First-principles data

## GaP, (O$_{P}$ + S$_{P}$) complex, charge +1, spin 1/2, about Cs symmetry, nucleus: P with 4 Ga at 2.35 to 2.37 Å, 2.37 Å from the atom with the most spin, mean of 2 alike
HSE06 hybrid DFT results
remark: this charge is never the stable one; the isotropic part lacks core polarization
A$_{iso}$(³¹P): 130 MHz
dipolar ³¹P hyperfine coupling T (A∥ = A$_{iso}$ + 2T): 25.9 MHz